{"formula": "solid Ti(C11H19NSi)Cl2 (C11H19NSi has SMILES CC(C)(C)[N-][Si](C)(C)c1ccc[cH-]1)", "case": "molecular crystal, P-1, Z = 2 (primitive cell), ordered model of the disordered structure", "xc": "r2SCAN+rVV10//rev-vdW-DF2", "remark": "the same calculation in rev-vdW-DF2 missed its lab check on differences between like compounds", "static sublimation energy (no vibrations) [kJ/mol]": 107.6, "sublimation enthalpy at 298 K (estimated as the static energy minus 2RT) [kJ/mol]": 102.6}